Computed values

Ni2VPb (I4/mmm) / r2SCAN meta-GGA / magnetic moment: 0.0 μB per atom
TaSiAs (Pnma) / r2SCAN meta-GGA / crystal density: 9.77 g/cm3 / energy relative to competing phases: 79 meV per atom / atomisation energy per atom: 5.61 eV per atom / density of states at the Fermi level: 0.14 per eV per atom
Sr2YNbO6 (P21/c) / r2SCAN meta-GGA / formation energy from the elements: -3.4 eV per atom
Zr5Mo2Ge2C6 (P6_3/mmc) / DFT-LDA / V/N: 13 Å³ per atom